{"formula": "bare Ru(0001)", "case": "band of the up-and-down vibration of H bonded to three Ru (one mode per cell) at the reacting site after the step NMe2* → MeN=CH2* + H* (earlier: NMe2 is adsorbed alone), 1.0 nm² cell", "xc": "GGA-PBEsol", "remark": "not checked against measurements; the product may have lower forms", "IR intensity per cell with the field normal to the surface [km/mol]": 0.0}
{"formula": "(101)-oriented alpha-cristobalite SiO2 with 4.9 Q3 Si-OH surface sites per nm²", "case": "band of the bend of OH bonded to Si (mixed with the Si-O stretch of OH bonded to Si; motion of the slab's own bonds; the 3rd highest in wavenumber of 3 such; 3 modes per cell) at the reacting site after the step O-H* + RuCpEt(CO)2 → O-Ru(C5H5)(CO)2* + C2H6, 1.6 nm² supercell", "xc": "r2SCAN+rVV10", "remark": "not checked against measurements; the product may have lower forms", "IR intensity per cell with the field normal to the surface [km/mol]": 6.3}
{"formula": "clean Si(111)-2×2 with adatoms", "case": "band of the bend of SiH bonded to two Cl and Si (the higher in wavenumber of 2 such; one mode per cell) at the reacting site after the step SiH2Cl2(g) → SiHCl2* + H* (at an adatom and the nearest rest atom (bare Si and bare Si)), 1.5 nm² supercell", "xc": "GGA-PBEsol", "remark": "not checked against measurements; the product may have lower forms", "IR intensity per cell with the field normal to the surface [km/mol]": 0.1}
{"formula": "bare Ge(100), with buckled dimers (p(2×2))", "case": "band of the Ge-N stretch of N bonded to two C and Ge (one mode per cell) at the reacting site after the step Hf(NMe2)4 → Hf(NMe2)3* + NMe2*, 1.3 nm² cell", "xc": "r2SCAN+rVV10", "remark": "not checked against measurements; the product may have lower forms", "IR intensity per cell with the field normal to the surface [km/mol]": 0.1}
{"formula": "a-InGaZnO4 with 6.9 surface OH sites per nm²", "case": "band of the bend of OH bonded to two Zn (the lower in wavenumber of 2 such; one mode per cell) at the reacting site after the step O-H* + O-ZnEt* → (O)2Zn* + C2H6 (earlier: ZnEt2 binds at O-H and loses Et as C2H6), 1.2 nm² supercell", "xc": "GGA-PBEsol", "remark": "not checked against measurements; one small patch, and a learned potential made the glass; the product may have lower forms; less sure, as it couples to atoms that were held", "IR intensity per cell with the field normal to the surface [km/mol]": 2.5}
{"formula": "hydroxylated α-Al2O3(1-102) with terminal and bridging OH densities of 4.1 and 4.1 nm⁻²", "case": "band of the O-H stretch of weakly hydrogen-bonded OH bonded to Al (one mode per cell) at the reacting site after the step O-H* + HfCl4 → O-HfCl3* + HCl, 1.2 nm² supercell", "xc": "GGA-PBEsol", "remark": "not checked against measurements; the product may have lower forms; rough, from few k-points", "infrared intensity per cell, sum of the two in-plane polarizations [km/mol]": 160}
{"formula": "pristine β-Si3N4(0001)", "case": "band of the symmetric C-H stretch of CH3 bonded to N (one mode per cell) at the reacting site after the step SiMe3(NMe2) → SiMe3* + NMe2*, 1.5 nm² supercell", "xc": "GGA-PBEsol", "remark": "not checked against measurements; the product may have lower forms; rough, from few k-points", "infrared intensity per cell, sum of the two in-plane polarizations [km/mol]": 5.1}
{"formula": "hydroxylated (-111) surface of monoclinic HfO2 with 2.3 terminal OH/nm² and 2.3 bridging OH/nm²", "case": "band of the antisymmetric Si-C stretch of CH3 bonded to Si (mixed with the rock of CH3 bonded to Si; 2 modes per cell) at the reacting site after the step O-H* + SiMe3(NMe2) → O-SiMe3* + HNMe2, 1.3 nm² supercell", "xc": "GGA-PBEsol", "remark": "not checked against measurements; the product may have lower forms; rough, from few k-points", "infrared intensity per cell, sum of the two in-plane polarizations [km/mol]": 11}